Y7Fe14Co8C in Fm-3m | DFT (r2SCAN) | magnetic moment 1.62 μB per atom
orthorhombic LaIrH5 in Immm | DFT (r2SCAN) | calculated band gap 0.00 eV
orthorhombic BaGd3O4N in Cmc2_1 | DFT (PBE) | magnetic moment 0.00 μB per atom
orthorhombic FeCo3 in Immm | DFT (r2SCAN) | density 8.64 g/cm³ | energy above competing phases 12 meV/atom | cohesive energy 4.81 eV/atom | states at Fermi level 0.74 per eV per atom